{"compound": "diamond cubic Si", "space_group": "No. 227", "system": "Sn_{Si}-Al_{Si} associate, in its lowest form at each charge", "method": "HSE06", "remark": "the pair may not be bound", "CTL (0/-1) referenced to the valence band edge, cell volume changed hydrostatically by -1.5% [eV]": 0.208, "CTL (0/-1) referenced to the valence band edge, cell volume changed hydrostatically by +1.5% [eV]": 0.212, "(0/-1) transition level above the valence band maximum under -2% biaxial (001) in-plane strain, for the lowest-energy orientation [eV]": 0.161, "(0/-1) transition level above the valence band maximum under +2% biaxial (001) in-plane strain, for the lowest-energy orientation [eV]": 0.081, "CTL (0/-1) from the valence band edge at -1% strain, [110] uniaxial loading, most favourable orientation [eV]": 0.174, "CTL (0/-1) from the valence band edge at +1% strain, [110] uniaxial loading, most favourable orientation [eV]": 0.197}
{"compound": "wurtzite AlN", "space_group": "No. 186", "system": "Ge_{Al}-B_{Al} associate, in its lowest form at each charge", "method": "HSE06", "remark": "its two charges lie on unlike sites or axes; not checked against measurements", "CTL (+1/-1) referenced to the valence band edge, cell volume changed hydrostatically by -1.5% [eV]": 4.615, "CTL (+1/-1) referenced to the valence band edge, cell volume changed hydrostatically by +1.5% [eV]": 4.358, "ε(+1/-1) − E_VBM at -2% biaxial (001) strain [eV]": 4.855, "ε(+1/-1) − E_VBM at +2% biaxial (001) strain [eV]": 4.031, "CTL (+1/-1) from the valence band edge at -1% strain, [100] uniaxial loading, most favourable orientation [eV]": 4.506, "CTL (+1/-1) from the valence band edge at +1% strain, [100] uniaxial loading, most favourable orientation [eV]": 4.379}
{"compound": "4H-SiC", "space_group": "P63mc", "system": "Ir on Si's site, in its lowest form at each charge", "method": "HSE06", "remark": "its two charges lie on unlike sites or axes; not checked against measurements", "CTL (+1/0) referenced to the valence band edge, cell volume changed hydrostatically by -1.5% [eV]": 1.764, "CTL (+1/0) referenced to the valence band edge, cell volume changed hydrostatically by +1.5% [eV]": 1.745, "ε(+1/0) − E_VBM at -2% biaxial (001) strain [eV]": 1.573, "ε(+1/0) − E_VBM at +2% biaxial (001) strain [eV]": 1.758, "CTL (+1/0) from the valence band edge at -1% strain, [100] uniaxial loading, most favourable orientation [eV]": 1.666, "CTL (+1/0) from the valence band edge at +1% strain, [100] uniaxial loading, most favourable orientation [eV]": 1.737}
{"compound": "cubic Y2O3", "space_group": "No. 206", "system": "H_{i}-Al_{Y} associate, in its lowest form at each charge", "method": "HSE06", "remark": "the supercell may bias an open shell's anisotropy; not checked against measurements", "CTL (+2/+1) referenced to the valence band edge, cell volume changed hydrostatically by -1.5% [eV]": 0.607, "CTL (+2/+1) referenced to the valence band edge, cell volume changed hydrostatically by +1.5% [eV]": 0.690, "(+2/+1) transition level above the valence band maximum under -2% biaxial (001) in-plane strain, for the lowest-energy orientation [eV]": 0.572, "(+2/+1) transition level above the valence band maximum under +2% biaxial (001) in-plane strain, for the lowest-energy orientation [eV]": 0.702, "CTL (+2/+1) from the valence band edge at -1% strain, [110] uniaxial loading, most favourable orientation [eV]": 0.640, "CTL (+2/+1) from the valence band edge at +1% strain, [110] uniaxial loading, most favourable orientation [eV]": 0.673}
{"compound": "monoclinic HfO2", "space_group": "No. 14", "system": "Os_{Hf} defect, in its lowest form at each charge", "method": "HSE06", "remark": "the supercell may bias an open shell's anisotropy; not checked against measurements", "CTL (0/-1) referenced to the valence band edge, cell volume changed hydrostatically by -1.5% [eV]": 3.584, "CTL (0/-1) referenced to the valence band edge, cell volume changed hydrostatically by +1.5% [eV]": 3.507, "ε(0/-1) − E_VBM at -2% biaxial (001) strain [eV]": 3.725, "ε(0/-1) − E_VBM at +2% biaxial (001) strain [eV]": 3.394, "(0/-1) charge transition level above the VBM at -1% strain under uniaxial stress along [100] [eV]": 3.592, "(0/-1) charge transition level above the VBM at +1% strain under uniaxial stress along [100] [eV]": 3.486}
{"compound": "alpha-quartz SiO2", "space_group": "No. 154", "system": "Pt_{i} defect, in its lowest form at each charge", "method": "HSE06", "remark": "the supercell may bias an open shell's anisotropy; not checked against measurements", "CTL (+1/0) referenced to the valence band edge, cell volume changed hydrostatically by -1.5% [eV]": 3.584, "CTL (+1/0) referenced to the valence band edge, cell volume changed hydrostatically by +1.5% [eV]": 3.539, "ε(+1/0) − E_VBM at -2% biaxial (001) strain [eV]": 3.594, "CTL (+1/0) from the valence band edge at -1% strain, [100] uniaxial loading, most favourable orientation [eV]": 3.572, "CTL (+1/0) from the valence band edge at +1% strain, [100] uniaxial loading, most favourable orientation [eV]": 3.529}
{"compound": "β-Si3N4", "system": "O_{i}-O_{i} associate, in its lowest form at each charge", "method": "HSE06", "remark": "the supercell may bias an open shell's anisotropy; not checked against measurements", "CTL (0/-1) referenced to the valence band edge, cell volume changed hydrostatically by -1.5% [eV]": 1.924, "CTL (0/-1) referenced to the valence band edge, cell volume changed hydrostatically by +1.5% [eV]": 1.977, "ε(0/-1) − E_VBM at -2% biaxial (001) strain [eV]": 2.052, "ε(0/-1) − E_VBM at +2% biaxial (001) strain [eV]": 1.900, "CTL (0/-1) from the valence band edge at -1% strain, [100] uniaxial loading, most favourable orientation [eV]": 1.972, "CTL (0/-1) from the valence band edge at +1% strain, [100] uniaxial loading, most favourable orientation [eV]": 1.911}
{"compound": "alpha-Al2O3", "space_group": "R-3c", "system": "Cd on Al's site, in its lowest form at each charge", "method": "HSE06", "remark": "the supercell may bias an open shell's anisotropy; not checked against measurements", "CTL (0/-1) referenced to the valence band edge, cell volume changed hydrostatically by -1.5% [eV]": 1.340, "CTL (0/-1) referenced to the valence band edge, cell volume changed hydrostatically by +1.5% [eV]": 1.275, "ε(0/-1) − E_VBM at -2% biaxial (001) strain [eV]": 1.381, "ε(0/-1) − E_VBM at +2% biaxial (001) strain [eV]": 1.044, "CTL (0/-1) from the valence band edge at -1% strain, [100] uniaxial loading, most favourable orientation [eV]": 1.342, "CTL (0/-1) from the valence band edge at +1% strain, [100] uniaxial loading, most favourable orientation [eV]": 1.283}
{"compound": "cubic In2O3", "system": "Tc_{In} defect, in its lowest form at each charge", "method": "HSE06", "remark": "the supercell may bias an open shell's anisotropy; not checked against measurements", "CTL (+3/+2) referenced to the valence band edge, cell volume changed hydrostatically by -1.5% [eV]": 0.692, "CTL (+3/+2) referenced to the valence band edge, cell volume changed hydrostatically by +1.5% [eV]": 0.856, "(+3/+2) transition level above the valence band maximum under -2% biaxial (001) in-plane strain, for the lowest-energy orientation [eV]": 0.653, "(+3/+2) transition level above the valence band maximum under +2% biaxial (001) in-plane strain, for the lowest-energy orientation [eV]": 0.901, "CTL (+3/+2) from the valence band edge at -1% strain, [110] uniaxial loading, most favourable orientation [eV]": 0.752, "CTL (+3/+2) from the valence band edge at +1% strain, [110] uniaxial loading, most favourable orientation [eV]": 0.803}
{"compound": "alpha-GaN", "system": "V_{N}-Ge_{Ga} associate, in its lowest form at each charge", "method": "HSE06", "remark": "not checked against measurements", "CTL (+1/0) referenced to the valence band edge, cell volume changed hydrostatically by -1.5% [eV]": 2.491, "CTL (+1/0) referenced to the valence band edge, cell volume changed hydrostatically by +1.5% [eV]": 2.498, "ε(+1/0) − E_VBM at -2% biaxial (001) strain [eV]": 2.194, "ε(+1/0) − E_VBM at +2% biaxial (001) strain [eV]": 2.620, "CTL (+1/0) from the valence band edge at -1% strain, [100] uniaxial loading, most favourable orientation [eV]": 2.408, "CTL (+1/0) from the valence band edge at +1% strain, [100] uniaxial loading, most favourable orientation [eV]": 2.506}
{"compound": "hexagonal La2O3", "space_group": "P-3m1", "system": "N on O's site next to N on O's site, in its lowest form at each charge", "method": "HSE06", "remark": "the pair may not be bound; the supercell may bias an open shell's anisotropy; not checked against measurements", "CTL (+2/-2) referenced to the valence band edge, cell volume changed hydrostatically by -1.5% [eV]": 2.979, "CTL (+2/-2) referenced to the valence band edge, cell volume changed hydrostatically by +1.5% [eV]": 3.027, "ε(+2/-2) − E_VBM at -2% biaxial (001) strain [eV]": 2.980, "ε(+2/-2) − E_VBM at +2% biaxial (001) strain [eV]": 2.927, "CTL (+2/-2) from the valence band edge at -1% strain, [100] uniaxial loading, most favourable orientation [eV]": 2.974, "CTL (+2/-2) from the valence band edge at +1% strain, [100] uniaxial loading, most favourable orientation [eV]": 2.989}
{"compound": "InGaZnO4", "space_group": "P2/m", "system": "vacancy of O next to a vacancy of O, with its cations ordered, in its lowest form at each charge", "method": "HSE06", "remark": "its two charges lie on unlike sites or axes; not checked against measurements", "CTL (+2/0) referenced to the valence band edge, cell volume changed hydrostatically by -1.5% [eV]": 2.809, "ε(+2/0) − E_VBM at -2% biaxial (001) strain [eV]": 2.908, "(+2/0) charge transition level above the VBM at -1% strain under uniaxial stress along [100] [eV]": 2.890}